First-principles data

VTe2 (P-3m1), on the lattice of SnTe2 by HSE06 -> net magnetization 0.62 μB per atom
MoNi$_3$Al$_2$ (P4/mmm) by r2SCAN -> V/N 12.1 Å3/atom